Simulation summary

Calculations on Mg3CdN2I2 (space group Cmm2) with PBEsol yield a longest Mg bond length in the first coordination shell of 2.051 angstrom.
Calculations on Mg1 O2 Sn1 (space group Imma, No. 74) (at 8 GPa) with PBE+D3(BJ) yield a longest Mg bond length in the first coordination shell of 1.986 angstrom and a volume strain εV of -13.90 %.